With PBEsol ΔSCF on r2SCAN+rVV10 geometries, we obtain for a surface Hf atom (bonded to 6 O, and to O of the adsorbate; 2.0 Å below the adsorbate-free surface's top heavy atom) beside intact adsorbed EtOH on hydroxylated monoclinic HfO2(-111), with 2.3 terminal OH, 2.3 bridging OH and 2.3 H2O per nm² (coverage 0.76 per nm²) (remark: its lab check passed, but had no case like this; its calibration, in a metal, may not carry over; less sure for a transition metal in a compound) a core-level Hf 4f7/2 binding energy (from the vacuum level of the adsorbate-free surface, calibrated to one measured line) of 20.74 eV.

Calculations on a Ga atom (bonded to 5 O; 3.47 Å from the defect) at an O vacancy holding two H (charge 0; as two H on metals; the missing O was bonded to 1 In, 1 Ga and 1 Zn; nearest metals Ga at 1.7 Å, Zn at 2.1 Å, In at 2.3 Å, Ga at 3.3 Å and Ga at 3.7 Å) in amorphous In-Ga-Zn-O (In:Ga:Zn = 1:4:1) with r²SCAN (remark: not checked against measurements; a learned potential made the glass; with the core hole its sign may differ) yield an initial-state Ga 1s binding-energy shift (relative to its element's mean in the defect-free film) of -0.08 eV and an initial-state Ga 1s binding-energy shift (relative to the same atom without the defect) of 0.08 eV.

With r2SCAN+rVV10 on rescaled r2SCAN geometries, we obtain for interstitial Ar in RhSi (Pnma) (another low site, Ar takes a site of Si and pushes that atom out, Ar next to 6 Rh and 1 Si, host Si displaced off the lattice sites, 0.51 Å from the nearest ideal Si site) (remark: not checked against measurements; the small cell strains the interstitial, raising its energy) a relative energy (above r2SCAN's most stable site, which has Ar next to 4 Rh and 3 Si, host Si displaced off the lattice sites; without zero-point energy) of 0.15 eV.

With rev-vdW-DF2, we obtain for Ta(CH₃)₃Cl₂* dissociation into Ta(CH₃)₃Cl* and Cl* on Al-terminated Al₃Ta(110) with 17.9 preadsorbed Ta atoms per nm² (slab cell with a surface area of 1.4 nm²) a Ta-Cl distance in the transition state (breaking bond) of 3.19 Å, a magnitude of the transition state's imaginary frequency (rigid slab) of 18 cm-1, a net Bader charge on the adsorbate in the transition state of -1.65 e and a zero-point correction to the forward barrier of 0.03 eV.

Calculations on the Zn-W pair (Zn_Ga–W_In) in monoclinic IGZO (P2/m, No. 10) (Ga and Zn ordered in rows, charge +1, spin 1/2, on the In site with 6 O at a mean 2.19 Å, about C1 symmetry, nucleus: O with 1 W at 2.03 Å, 1 Zn at 2.04 Å and 2 In at 2.21 to 2.24 Å, 2.03 Å from the atom with the most spin) with HSE yield an isotropic ¹⁷O hyperfine coupling a of -2.47 MHz, an axial ¹⁷O hyperfine coupling b (A∥ = a + 2b) of -4.97 MHz, a quadrupole coupling eQVzz/h of ¹⁷O of -1.10 MHz, a field-gradient asymmetry η of 0.52, a net spin on the atom (in its Voronoi cell) of 0.042 electrons and a net p spin on the atom (in its PAW sphere) of 0.011 electrons.

With r2SCAN ΔSCF, we obtain for the Li-B pair (Li_Mg–B_Mg) in rock-salt magnesia (charge 0, atom: O with 1 B at 1.40 Å, 4 Mg at 2.17 to 2.47 Å and 1 Li at 2.23 Å, 1.4 Å from the defect) (remark: such values missed their lab check) a core-level O 1s binding-energy shift (relative to the perfect crystal) of 1.67 eV, an initial-state part of the O 1s shift (relative to the perfect crystal) of 1.50 eV and a final-state (screening) part of the O 1s shift (relative to the perfect crystal) of 0.17 eV.

With LC-ωPBE-D3(BJ)/SMD//B3LYP-D4, we obtain for oxidation in aqueous solution of the Si-Si bond in SiH-Si at a corner atom of a ten-silicon-atom cage capped with H, mimicking a (111) face, by ClO⁻ ions (multistep oxidation in 1 M etchant with 3 extra explicit solvent waters) (remark: this method missed its lab check) a Gibbs energy of the reactant complex relative to the separated reactants (25 °C) of 28.9 kJ/mol, a Gibbs energy of the first transition state relative to the separated reactants (Si-O forms, 25 °C) of 54.0 kJ/mol, a Gibbs energy of the intermediate relative to the separated reactants (with the bond whole, 25 °C) of 53.0 kJ/mol, a Gibbs energy of the second transition state relative to the separated reactants (Si-O forms, Si-Si breaks and O-Cl breaks, 25 °C) of 89.7 kJ/mol and a Gibbs energy of the product complex relative to the separated reactants (25 °C) of -399.8 kJ/mol.

With harmonic transition-state theory on r2SCAN+rVV10//rev-vdW-DF2, we obtain for the reaction NH3* → NH2* + H* on Al/Co-terminated CoAl(110) precovered with 6.6 AlCl per nm² (0.91 nm² cell) (remark: the same calculation in rev-vdW-DF2 missed its lab check on clean surfaces' barriers; any barrier to entering the layer is left out; the slab's lower magnetic state isn't used) a log10 of the reaction probability per collision from the gas (300 °C, if the layer doesn't block it) of -3.3.